Compound, Space group, System, Functional, Remark, "Change in work of separation per P solute atom vs. the undoped crystal, without surface relaxation [eV]", Maximum traction under rigid separation [GPa], "Peak traction change Δσ_max/σ_max,0 relative to the pure crystal [%]"
GaN (gallium nitride), P6_3mc, "(10-10) cleavage with P replacing N atoms at the fracture plane, hexagonal wurtzite, phosphorus sheet concentration 1.51 atoms per nm² or 1 for every 4 primitive 2D cells, uncharged cell, split between atomic planes spaced 1.84 Å, each surface exposing both Ga and N", DFT (r2SCAN), not checked against measurements, -1.20, 35.5, -5.0